Calculations on W5Mo7 (C2/m) with EAM (force field) yield a cell volume per atom of 16 Å³ per atom.
Experimentally, VSe2 (P-3m1) has a = 3.359, c = 6.108 Å (octahedral coordination). Calculations on 1T-VSe2 with rVV10 yield a unit cell dimension a of 3.416 Å, a unit cell dimension c of 6.180 Å, a ρ_calc of 5.554 g cm⁻³, an average nearest-neighbour interatomic distance of 2.520 Å and an average bond length from Se to its 3 closest atoms of 2.520 Å.
With HSE06 hybrid DFT, we obtain for the (100) face of TaCo3 (I4/mmm) (3.6 Å thick film) a net spin moment of 1.1 μB per atom.
With PET-OMat-S (machine-learned potential), we obtain for a neutral H interstitial in RbMnP (P4/nmm) (24-atom supercell, referenced to the pure elements) an energy of formation of 0.0 eV.
Calculations on Si substituting for Se (site 2 of 2) in NbSe2 (P63/mmc) (1 in every 32 substituted) with rVV10 yield an electronic density of states near the Fermi level (within about 0.4 eV) of 0.603 states/eV per atom.
With DFT (PBEsol), we obtain for the (100) surface of RuRh3 (I4/mmm) (5.7 Å film) an electronic density of states near the Fermi level (within about 0.2 eV) of 1.421 states/eV per atom.
Calculations on the (110) surface of Rh2PdZn3 (P4/mmm) (8.4 Å film) with r2SCAN meta-GGA yield an E_surf of 1.8 J/m^2.
With DFT (PBEsol), we obtain for CsScS2 (R3m) a cell volume per atom of 25 Å³ per atom.
Calculations on a neutral As monovacancy (site 1 of 2) in Ga3PAsSb (P3m1) (36-atom supercell, referenced to the pure elements) with DFT (PBEsol) yield an energy of formation of 3.0 eV.
Calculations on neutral antisite Ni on the Al sublattice (9-fold site) in La3NiAl5 (P31m) (27-atom simulation cell) with r2SCAN+rVV10 yield an electronic density of states near the Fermi level (within about 0.4 eV) of 0.582 states/eV per atom.
With r2SCAN meta-GGA, we obtain for the (110) surface of CaCuO2 (Cmmm) (13.5 Å film) an average nearest-neighbour interatomic distance of 1.969 Å, a vertical distance between the film's topmost and bottommost nuclei of 12.59 Å and a shortest interatomic distance d_min of 1.751 Å.
Calculations on the (110) face of MgHfZrAg (P4mm) (11.1 Å thick film) with r2SCAN meta-GGA yield a computed energy band gap of 0.0 eV.
Calculations on the (010) face of YNb2O6 (C2/m) (7.6 Å thick film) with r2SCAN meta-GGA yield an E_vac − EF of 3.3 eV.
Calculations on La2YSbP (Pmc21) with vdW-DF-cx (remark: doubtful: it includes the strain energy of another functional's geometry) yield an enthalpy of formation of -1.2 eV atom⁻¹.
Calculations on vanadium substituting for Mn in TiMnO4 (I-4m2) (1 in every 5 substituted) with HSE06 hybrid DFT (remark: doubtful: it includes the strain energy of another functional's geometry) yield a substitutional energy of -3.0 eV.
Calculations on neutral antisite Sb on the Pt sublattice (site 2 of 5) in SrPt5Sb (P-1) (42-atom simulation cell) with HSE06 hybrid DFT yield an electronic density of states near the Fermi level (within about 0.4 eV) of 0.438 states/eV per atom.